Calculated properties

the study of a defect (r²SCAN+rVV10, against HSE06's band edges) run on CuAlS2 in P-4m2, Be on Al's site finished: defect's formation energy in mid-gap, under the growth that favours it = -0.29 eV
DFT (r2SCAN) run on ordered ScSe0.8S0.2 in #87 finished: bulk modulus = 86 GPa